Computed values

At the r²SCAN level, the (100) surface of antiperovskite Nd3SnN (Pm-3m) (remark: on the Nd2N side of (100), N next to Nd, H to N) shows an adsorption energy ΔE<sub>ads</sub> of NH<sub>3</sub> dissociated into neighboring fragments, calculated with r2SCAN of -0.53 eV.

At the HSE level, CaPd<sub>3</sub>P<sub>16</sub>F<sub>48</sub> (R3m) shows a calculated smallest direct band-gap energy E<sub>g</sub>,dir of 1.78 eV and a calculated band gap with SOC of 1.36 eV.